Calculated properties

At the HSE06 level, 6H-perovskite Ba3ZnSb2O9 shows an E_form of -2.14 eV/atom.